| Formula | Space group | System | Method | Remark | Result |
|---|---|---|---|---|---|
| PbCdHg2Se4 | I-42m, no. 121 | - | PBEsol | - | mean electron effective mass 0.23 electron masses |
| LaY3Ag2 | P4/mmm | (110) surface, 7.6 Å film | PBEsol | - | surface energy 1.02 J/m² |
| Y3Zn2Si4(001) slab | C2/m, no. 12 | 15.7-Å-thick slab | vdW-DF2 | doubtful: it includes the strain energy of another functional's geometry | surface energy 0.84 J/m² |
| Ga3Al3P5As | P2, no. 3 | neutral P vacancy (V_{P}) (site 2 of 3), supercell of 24 atoms | WC | - | calculated gap between filled and empty levels 0.000 eV |
| ZrMnP | Pnma | (010) surface, 3.6 Å film | r2SCAN | - | net magnetic moment 1.01 μB per atom |
| Co5Cu2Al7 | P4/mmm, no. 123 | Zn substituting for Al (Zn_{Al}) (site 1 of 4), doped with 14.3% zinc | HSE06 | - | density of states within about 0.4 eV of the Fermi level 0.207 states/eV per atom |
| Hf3Ta2S2Se8 | P1 | - | optB88-vdW | - | density of states within about 0.4 eV of the Fermi level 0.303 states/eV per atom |
| Zr6NO | R-3, no. 148 | neutral N vacancy (V_{N}), supercell of 32 atoms | BLYP | - | density of states within about 0.4 eV of the Fermi level 0.754 states/eV per atom |
| BaSrPt(11-20) slab | P3m1, no. 156 | 6.6-Å-thick slab | r2SCAN+D3(BJ) | - | density of states within about 0.2 eV of the Fermi level 0.381 states/eV per atom |
| CsF2(001) slab | I4/mmm, no. 139 | 14.2-Å-thick slab | HSE06 | doubtful: it includes the strain energy of another functional's geometry | surface energy -0.05 J/m² |
| Sr2Al3 | Cmcm, no. 63 | - | PBEsol | - | bulk modulus 30 GPa |
| HfSn2S2Se4 | C2/m, no. 12 | freestanding sheet, 1-layer-thick film | HISS+SOC | - | calculated band gap 1.36 eV |
| CrPtNi3(100) slab | C2/m, no. 12 | 12.7-Å-thick slab | HSE06 | - | work function 4.41 eV |
| BaSr3Bi2S | I4mm | - | DD-r2SCANH | - | calculated band gap 1.43 eV |
| ordered AlP0.25As0.75(11-20) slab | P3m1, no. 156 | 6.0-Å-thick slab | LDA | - | ionization potential 5.63 eV |
| Sr5Sn2(001) slab | C2/c, no. 15 | 12.6-Å-thick slab | PBEsol | - | density of states within about 0.2 eV of the Fermi level 0.883 states/eV per atom |
| BaIrGa2 | P63/mmc, no. 194 | neutral Ba vacancy (V_{Ba}), supercell of 32 atoms | r2SCAN | - | density of states within about 0.4 eV of the Fermi level 0.573 states/eV per atom |
| Ti3WSi8 | C222, no. 21 | Ge substituting for Si (Ge_{Si}) (next to 9 Si, 4 Ti and 1 W), substitution level 1/16 | MACE-MPA-0 (machine-learned potential) | - | substitution energy 0.43 eV |
| ZrSiS | P4/nmm | Sb substituting for Si, 1 in 8 | r2SCAN | - | lattice constant a 3.601 Å; lattice constant c 8.104 Å; mean distance from the doped site to its 8 nearest neighbours 2.775 Å; change in volume per atom 2.429 % |
| Sc2Rh4ZnGa | P4/mmm, no. 123 | - | PBEsol | - | density of states within about 0.4 eV of the Fermi level 0.340 states/eV per atom |
| PtCu6Zn | P4/mmm, no. 123 | neutral Pt vacancy (V_{Pt}), supercell of 32 atoms | r2SCAN+D3(BJ)-ATM+SOC | - | density of states within about 0.4 eV of the Fermi level 0.312 states/eV per atom |
| LaRhPdGa2 | I-4m2, no. 119 | Ge substituting for Ga (Ge_{Ga}), substitution level 1/10 | r2SCAN | - | density of states within about 0.4 eV of the Fermi level 0.598 states/eV per atom |
| Fe4IrAl5 | - | (110) thin film, thickness: approx. 8 Å | LDA | - | net magnetic moment 0.53 μB per atom |
| TaSn2S4Se2 | P-3m1, no. 164 | neutral Sn interstitial (Sn_{i}), supercell of 36 atoms | rVV10 | - | density of states within about 0.4 eV of the Fermi level 0.309 states/eV per atom |
| HfWSi | Pnma, no. 62 | neutral Si vacancy (V_{Si}), supercell of 24 atoms | HSE06 | - | density of states within about 0.4 eV of the Fermi level 0.326 states/eV per atom |
| La2Cu3Al | P63/mmc | - | r2SCAN | - | density of states within about 0.4 eV of the Fermi level 0.466 states/eV per atom |
| RbCrSe2(11-20) slab | R3m, no. 160 | 7.6-Å-thick slab | BLYP | - | electron affinity 2.54 eV |
| Hf2IrPd | C2/m | (001) surface, 6.6 Å film | PBEsol | - | calculated band gap 0.00 eV |
| LaNiAs2(100) slab | P4/nmm, no. 129 | 5.9-Å-thick slab | PBEsol | - | surface energy 1.12 J/m² |
| Sr6NbO8 | Fm-3m, no. 225 | neutral O vacancy (V_{O}) (6-fold site), supercell of 30 atoms | AM05 | - | density of states within about 0.4 eV of the Fermi level 0.376 states/eV per atom |
| silver metaborate(110) slab | I-42d, no. 122 | 8.2-Å-thick slab | PBEsol | - | surface energy 0.43 J/m² |
| TiMnO4 | Cccm | neutral H interstitial, 36-atom cell, from the pure elements | r2SCAN+rVV10 | doubtful: it includes the strain energy of another functional's geometry | formation energy 1.84 eV |